Computed values

[r2SCAN+rVV10 with HSE06 band edges] 1L-BiBrTe/1L-antimonene: conduction-band offset (BiBrTe minus antimonene) = -1.07 eV
[r2SCAN+rVV10 with HSE06 band edges] SrFI on WSe2: conduction-band offset (SrFI minus WSe2) = 1.73 eV
[r2SCAN+rVV10 with HSE06 band edges] 1L-HfSe2/1L-PtSe2: conduction-band offset (HfSe2 minus PtSe2) = -0.622 eV
[r2SCAN+rVV10 with HSE06 band edges] 1L-PdS2/1L-ZrS2: conduction-band offset (PdS2 minus ZrS2) = 0.949 eV
[r2SCAN+rVV10 with HSE06 band edges] 1L-MoTeS/1L-WSe2: conduction-band offset (MoTeS minus WSe2) = -1.18 eV
[r2SCAN+rVV10 with HSE06 band edges] 1L-PbI2/1L-In2Se3-up: conduction-band offset (PbI2 minus In2Se3-up) = 1.10 eV
[r2SCAN+rVV10 with HSE06 band edges] WSeTe on HfSeS (remark: unreliable, as it has next to no gap): conduction-band offset (WSeTe minus HfSeS) = 1.43 eV
[r2SCAN+rVV10 with HSE06 band edges] 1L-InOBr/1L-SiH: conduction-band offset (InOBr minus SiH) = -1.66 eV
[r2SCAN+rVV10 with HSE06 band edges] 1L-CaFI/1L-MoTe2: conduction-band offset (CaFI minus MoTe2) = 1.86 eV
[r2SCAN+rVV10 with HSE06 band edges] 1L-MoTe2/1L-HfS3: conduction-band offset (MoTe2 minus HfS3) = 0.882 eV
[r2SCAN+rVV10 with HSE06 band edges] WSe2 on Mo0.75W0.25S2: conduction-band offset (WSe2 minus Mo0.75W0.25S2) = 0.561 eV
[r2SCAN+rVV10 with HSE06 band edges] 1L-Cu2WS4/1L-MoS2: conduction-band offset (Cu2WS4 minus MoS2) = 0.293 eV
[r2SCAN+rVV10 with HSE06 band edges] LaOI on PbFI: conduction-band offset (LaOI minus PbFI) = 1.67 eV
[r2SCAN+rVV10 with HSE06 band edges] 1L-WSi2N4/1L-PtSeTe: conduction-band offset (WSi2N4 minus PtSeTe) = 0.647 eV
[r2SCAN+rVV10 with HSE06 band edges] 1L-LaOBr/1L-GaSe: conduction-band offset (LaOBr minus GaSe) = 0.971 eV
[r2SCAN+rVV10 with HSE06 band edges] 1L-ZnPS3/1L-SnSe2: conduction-band offset (ZnPS3 minus SnSe2) = 1.70 eV
[r2SCAN+rVV10 with HSE06 band edges] 1L-Mo0.5W0.5S2/1L-MoTeSe: conduction-band offset (Mo0.5W0.5S2 minus MoTeSe) = 0.160 eV
[r2SCAN+rVV10 with HSE06 band edges] SnSe on HfNCl: conduction-band offset (SnSe minus HfNCl) = 0.949 eV
[r2SCAN+rVV10 with HSE06 band edges] 1L-ZrNBr/1L-PbI2: conduction-band offset (ZrNBr minus PbI2) = -0.180 eV
[r2SCAN+rVV10 with HSE06 band edges] ZrSeS on MoTe2: conduction-band offset (ZrSeS minus MoTe2) = -1.01 eV
[r2SCAN+rVV10 with HSE06 band edges] 1L-GeH/1L-antimonene: conduction-band offset (GeH minus antimonene) = 0.240 eV
[r2SCAN+rVV10 with HSE06 band edges] 1L-PtSTe/1L-MoSe2: conduction-band offset (PtSTe minus MoSe2) = 0.0328 eV
[r2SCAN+rVV10 with HSE06 band edges] 1L-ScOBr/1L-ZrSSe: conduction-band offset (ScOBr minus ZrSSe) = 1.69 eV
[r2SCAN+rVV10 with HSE06 band edges] 1L-CdBr2/1L-HfSSe: conduction-band offset (CdBr2 minus HfSSe) = 1.26 eV
[r2SCAN+rVV10 with HSE06 band edges] 1L-PtSTe/1L-HfS2 (remark: unreliable, as it has next to no gap): conduction-band offset (PtSTe minus HfS2) = 0.963 eV
[r2SCAN+rVV10 with HSE06 band edges] 1L-AlOCl/1L-SbI3: conduction-band offset (AlOCl minus SbI3) = 2.63 eV
[r2SCAN+rVV10 with HSE06 band edges] 1L-ZrNCl/1L-ZrSe2: conduction-band offset (ZrNCl minus ZrSe2) = 0.416 eV
[r2SCAN+rVV10 with HSE06 band edges] 1L-In2Se3-tet/1L-PtTe2: conduction-band offset (In2Se3-tet minus PtTe2) = -0.0369 eV
[r2SCAN+rVV10 with HSE06 band edges] 1L-MoTeSe/1L-Mo0.75W0.25S2: conduction-band offset (MoTeSe minus Mo0.75W0.25S2) = -0.0830 eV
[r2SCAN+rVV10 with HSE06 band edges] 1L-BiOBr/1L-PtTeS: conduction-band offset (BiOBr minus PtTeS) = 0.425 eV
[r2SCAN+rVV10 with HSE06 band edges] CaFI on SnS2: conduction-band offset (CaFI minus SnS2) = 3.14 eV
[r2SCAN+rVV10 with HSE06 band edges] 1L-CH/1L-PtSeTe: conduction-band offset (CH minus PtSeTe) = 2.58 eV